[RPBE//rev-vdW-DF2] single-atom C adsorbate on the Mo(111) facet (remark: the same calculation in rev-vdW-DF2 missed its lab check): formation energy relative to CH₄(g) and H₂(g) = 1.49 eV
[optB88-vdW//rev-vdW-DF2] Rh(MeCp) adsorbed on Rh(111) (remark: the same calculation in rev-vdW-DF2 missed its lab check): E_form (ref. Rh(s), CH₄(g), H₂(g)) = 5.36 eV
[optB88-vdW//rev-vdW-DF2] CHC(C)O* on Ru(101̄5) (remark: the same calculation in rev-vdW-DF2 missed its lab check): formation energy referenced to gas-phase CH₄, H₂O and H₂ = 3.20 eV
[HISS] fluorine incorporated in place of oxygen in the amorphous InGaZnO₄ network, at an O site originally bonded to In at 2.06 Å, Zn at 2.16 Å, In at 2.21 Å, In at 2.24 Å, Fermi level at the conduction band minimum, against ½F2 and ½O2 (remark: a learned potential made the glass; not checked against measurements; one site in one model; includes a lasting rearrangement of the glass): formation energy in charge state -1 = 1.55 eV
[r2SCAN+rVV10//rev-vdW-DF2] single-atom C adsorbate on the Ir(111) facet (remark: the same calculation in rev-vdW-DF2 missed its lab check): formation energy relative to CH₄(g) and H₂(g) = 1.40 eV
[r2SCAN+rVV10//rev-vdW-DF2] Ti(C₂H₅)Br₃ adsorbed on an aluminum-terminated γ-TiAl(110) slab (remark: the same calculation in rev-vdW-DF2 missed its lab check; the slab's lower magnetic state isn't used): formation energy ΔEf with respect to solid titanium and gaseous HBr, CH₄ and H₂ = -4.88 eV
[HSE06 (relaxed in HSE06)] O-site Cl dopant in amorphous InGaZnO (In/Ga/Zn = 1/2/1), mean over sites, Fermi level at the conduction band minimum, against ½Cl₂ and ½O₂ (remark: a learned potential made the glass; not checked against measurements): formation energy in charge state +1 = 1.71 eV